DFT results

Calculations on CaNi2P4 (space group Fddd) with hybrid DFT (HSE06) yield a theoretical band gap of 0.00 eV.